Calculated properties

Within r2SCAN meta-GGA, the (211) facet of tetragonal Li2HgHfF8 (#82) is found to have a surface energy of 0.58 J m-2.